First-principles data

- Cu$_3$Te$_2$ [Cmcm, orthorhombic]: PET-OMat-S (machine-learned potential) average volume per atom 19.0 Å³/atom
- NaNCO [R3m], +2.4% biaxial strain in the (0001) plane: DFT-HSE06 calculated minimum direct band gap 6.013 eV
- O$_3$Sc$_8$Te [I4mm, tetragonal]: DFT-r2SCAN formation enthalpy -1.69 eV per atom
- Br$_2$CuFeI$_2$ [P1, triclinic], ε$_{biax}$ = +2% in the (010) plane: DFT-PBEsol harmonic mean of the directional hole effective masses 1.206 m0, maximum spin magnetic moment on a single atom 3.475 μ_B, E$_{strained}$ − E$_{unstrained}$ 1.510 meV per atom, average in-plane normal stress (+ tensile, − compressive) 0.368 GPa
- As$_2$BIn$_4$P$_3$ [Imm2, orthorhombic]: DFT-r2SCAN ρ$_{calc}$ 5.067 g cm⁻³, mean NN distance 2.361 Å, lattice parameter a 4.017 Å, unit cell dimension b 20.38 Å, c lattice constant 5.708 Å, average distance from the B site to its 4 nearest neighbors 2.133 Å
- IrMn [P4/mmm, tetragonal], under biaxial strain of +1.5% in the (001) plane, other dimensions fixed: DFT (LDA) density of states within about 0.4 eV of the Fermi energy 1.006 states/eV per atom, maximum spin magnetic moment on a single atom 1.763 μ_B, magnetocrystalline anisotropy energy E$_{MCA}$ (positive favors an easy axis) 0.366 meV per atom, uniaxial magnetocrystalline anisotropy constant K$_u$ (positive for easy axis) 4.647 MJ/m³, μ$_{orb}$ of the most magnetic element 0.048 μ_B, E$_{strained}$ − E$_{unstrained}$ 11.57 meV per atom
- MgNi$_2$Si$_2$Sr [P-3m1, trigonal]: DFT-PBEsol average volume per atom 17.2 Å³/atom
- monoclinic Ga$_2$Se$_3$, +2% strain along the [001] axis, no transverse cell relaxation: DFT-r2SCAN calculated band gap 1.56 eV; vs measured: unstrained Ga2Se3 (β, Cc): band gap 1.98 eV (300 K, electrical)
- Ti2NbCo3 [Amm2], at 10 GPa: DFT-PBEsol largest Ti–ligand distance in the first coordination shell 2.832 Å, dilatation ΔV/V -5.248 %
- AuCuPd$_4$Sn$_2$ [Pmmm, orthorhombic]: DFT (LDA) density of states within about 0.2 eV of the Fermi energy 0.597 states/eV per atom
- WMo3S2Se4Te2 [P3m1]: DFT-PBEsol (remark: doubtful: the gap is so narrow that the bands may be crossed or inverted) calculated minimum direct band gap 0.290 eV
- Al$_2$As$_2$Ga$_3$N$_3$ [C2, monoclinic], ε$_{biax}$ = +1.5% in the (001) plane: DFT-HSE06 average volume per atom 14.9 Å³/atom
- AlHgInS$_2$Te$_2$ [C2, monoclinic]: DFT-PBEsol (remark: without LO-TO splitting) highest optical phonon frequency at Γ 434 cm⁻¹
- S$_6$SeSn$_7$ [R-3, rhombohedral], keeping the Pb$_7$S$_6$Se lattice: DFT-r2SCAN (remark: doubtful: the gap is so narrow that the bands may be crossed or inverted) calculated band gap 0.07 eV
- H$_6$KMnNa [F-43m, cubic]: DFT-PBEsol formation enthalpy -0.07 eV per atom
- K$_5$P$_2$Rb [P3m1, trigonal]: PET-OMat-S (machine-learned potential) arithmetic mean of the Voigt and Reuss shear moduli 5.31 GPa, Young's modulus (Voigt–Reuss–Hill average) 14.01 GPa, elastic constant C$_{11}$ 20.38 GPa, elastic constant C$_{12}$ 13.11 GPa, elastic constant C$_{13}$ 5.31 GPa, elastic constant C$_{33}$ 28.24 GPa
- Ga$_4$InP$_5$ [Cm, monoclinic]: DFT-HSE06 average volume per atom 21.3 Å³/atom
- PtMo2Se2Te4 [P-6m2]: r²SCAN+rVV10 density of states within about 0.2 eV of the Fermi energy 0.358 states/eV per atom
- C$_2$H$_6$Hg [P2$_1$/c, monoclinic], at 2 GPa: HSE06+D3 largest H–ligand distance in the first coordination shell 1.090 Å, dilatation ΔV/V -15.60 %
- InPd [Cmcm, orthorhombic]: DFT-r2SCAN Debye temperature (elastic) 176.7 K
- Co$_4$Ga$_2$LaY$_2$ [C2/m, monoclinic], uniaxially strained by +0.75% along [001]: PBEsol+DMFT maximum dynamically screened moment of a d shell in the paramagnetic state 0.430 μ_B, highest instantaneous on-site magnetic moment of the d electrons 1.502 μ_B, quasiparticle mass renormalization 1.548
- Ca$_2$Cd$_3$LaPdPt$_2$ [Amm2, orthorhombic]: optPBE-vdW formation enthalpy -0.80 eV per atom
- GaO$_4$Ta [Cmmm, orthorhombic]: DFT-HSE06 Debye temperature (elastic) 557.4 K
- Al$_2$AsCuSe$_2$ [I-4m2, tetragonal], keeping the CuAl$_2$PSe$_2$ lattice: DFT-HSE06 calculated band gap 1.96 eV
- Cu$_3$NiTe$_4$ [P-43m, cubic]: DFT-r2SCAN ρ$_{calc}$ 6.585 g cm⁻³, mean NN distance 2.528 Å, lattice parameter a 5.765 Å, average distance from the Ni site to its 10 nearest neighbors 2.758 Å
- Al$_6$Co$_5$Pt [Cmmm, orthorhombic]: PBEsol+DMFT maximum dynamically screened moment of a d shell in the paramagnetic state 0.319 μ_B, highest instantaneous on-site magnetic moment of the d electrons 1.353 μ_B, quasiparticle mass renormalization 1.591
- MoIrCo3Ni3 [P-4m2]: DFT-PBEsol average volume per atom 11.3 Å³/atom
- SiF4 [I-43m]: vdW-DF-cx bulk modulus B 8 GPa
- Eu2H3F [P-3m1]: DFT-r2SCAN density of states within about 0.2 eV of the Fermi energy 0.072 states/eV per atom, degree of spin polarisation around E$_F$ 100 %, maximum spin magnetic moment on a single atom 6.559 μ_B
- FeIrSi$_2$Y [I-4m2, tetragonal], ε$_{biax}$ = +2% in the (001) plane: DFT-HSE06 calculated band gap 0.00 eV
- CdTe$_2$Zn [Pmn2$_1$, orthorhombic]: PBEsol+D3 (remark: doubtful: it includes the strain energy of another functional's geometry) total energy with respect to the I-42d-ordered phase 4.149 meV per atom
- BCo [I4$_1$/amd, tetragonal], ε$_{biax}$ = +0.5% in the (001) plane: DFT-HSE06 calculated band gap 0.00 eV; vs measured: unstrained BCo (Pnma): band gap 0 eV (a metal, no gap)